First-principles data

| formula | symmetry | system | theory | cubic forces at classical thermal displacements percent of harmonic | four phonon percent of heat carrying phonons scattering | tunnelling percent of conductivity |
|---|---|---|---|---|---|---|
| La₂MnN₃ | Immm, No. 71 | 300 K | r2SCAN | 13 | 4 | 2 |
| CdAl₄As₄Se | R3m, No. 160 | 300 K | r2SCAN | 17 | 16 | 1 |
| Eu₇Cl₂F₁₂ | P-6, No. 174 | 300 K | r2SCAN | 21 | 15 | 26 |
| BaAgN | C2/m | at 300 K | r²SCAN+rVV10 | 29 | 17 | 8 |
| Zn5Al2S8 | I-4m2 | at 600 K | r2SCAN | 26 | 15 | 4 |
| ZnGeF₆ | P-31c, No. 163 | 600 K | r2SCAN | 24 | 16 | 22 |
| CaPdPt₂O₆ | Cmmm, No. 65 | 300 K | r2SCAN | 13 | 5 | 0.00 |
| alpha-GeTe | - | 300 K | r²SCAN+rVV10 | 22 | 15 | 2 |